DFT results

compound  space group  system  method  remark  result
Mo₂RhCo intermetallic  Pmmm, orthorhombic  uniaxial strain ∥ [001]: +3.6%, transverse dimensions constant  r2SCAN  -  lowest optical-branch frequency at the BZ center (negative for an imaginary mode) 133.5 1/cm
In2GeBi2  C2/m  -  mBEEF  doubtful  DOS near EF (about ±0.2 eV) 0.351 states/eV per atom